We ran HSE06 on an extra F atom at the dangling bond of a C atom bound to three Si atoms in the vicinity of the SiO2/4H-SiC(11-20) interface (0.9 Å deep in the 4H-SiC, measured from interface 2) (remark: one site in one model; the passivant doesn't stay bonded at the defect; the defect moves or rebonds away from this site; its depth differs with its charge; this method missed its lab check) and found that its C-13 Fermi contact hyperfine constant A_iso of the most spin-polarized atom, charge state -1 is 51.0 MHz.